{"formula": "Cs7Zn12InSe16 (1-10)", "sg": "P1", "xc": "r2SCAN+rVV10", "surface energy [J/m²]": 0.4}
{"formula": "Ba35ZnO36", "sg": "Cm", "xc": "r2SCAN0", "formation energy [eV per atom]": -2.7}
{"formula": "ReAu2AlSi", "sg": "P4/nmm", "xc": "r2SCAN", "density [g/cm³]": 14.00, "energy above competing phases [meV/atom]": 7, "cohesive energy [eV/atom]": 4.87, "states at Fermi level [per eV per atom]": 0.19}
{"formula": "Cs5AgP2", "sg": "P63/mmc", "xc": "r2SCAN+rVV10", "volume [Å³ per atom]": 40}